Calculated properties

According to PET-OMat-S (machine-learned potential), PdCo$_2$Sn$_4$ (space group R$\bar{3}$m) has a formation energy of -0.16 eV per atom. At the SevenNet-0 (machine-learned potential) level, Sc$_4$P$_2$Se$_3$ (space group C2/m) shows a formation energy of -1.50 eV per atom. According to r2SCAN meta-GGA, Mn$_5$Ga$_2$Si (space group I4/mmm) has a formation energy of -0.11 eV per atom. At the r²SCAN+D3(BJ) level, Sb$_5$AlN$_3$As$_3$ (space group P3m1) shows a density of states within about 0.4 eV of the Fermi energy of 0.346 states/eV per atom. At the PBEsol+DMFT level, NiGe$_2$F$_6$ (space group C2/m) shows a largest long-lived d-shell local moment in the paramagnetic state of 1.930 Bohr magnetons and a largest instantaneous d-shell moment m$_{inst}$ of 1.948 Bohr magnetons. According to r2SCAN meta-GGA, Tl$_2$TaCl$_2$Br$_4$ (space group C2/m) has a density of 5.985 g/cc, an average nearest-neighbor distance of 2.686 Å, a cell parameter a of 12.09 Å, a unit-cell edge length b of 7.517 Å, a lattice parameter c of 7.641 Å and a conventional unit cell angle β of 128.5 °. According to HSE06 hybrid DFT, Ba$_2$PbBr$_3$I$_3$ (space group P3) has an atomic volume of 36.2 Å³/atom. According to GGA-PBEsol, CaZnGa$_3$ (space group I$\bar{4}$m2) (remark: without LO-TO splitting) has a highest phonon wavenumber at q = 0 (without LO–TO splitting) of 248 cm-1. At the rVV10 level, C6Cl2N2S4 (space group P21/c) (-1.2% biaxial strain in the (001) plane) shows an E$_{strain}$ of 0.460 meV/atom and an average of the two in-plane principal stresses (tension taken as positive) of -0.387 GPa. According to HSE06 hybrid DFT, Cu$_2$BiInSe$_4$ (space group I$\bar{4}$2m) has a formation energy of -0.41 eV per atom. At the PET-OMat-S (machine-learned potential) level, Cr$_2$TiTaN$_4$ (space group Cm) shows an atomic volume of 9.5 Å³/atom. At the MACE-MPA-0 (machine-learned potential) level, Pb5SSe2Te2 (space group R-3m) (R-3m order with 14% unlike pairs) shows an atomic volume of 31.6 Å³/atom.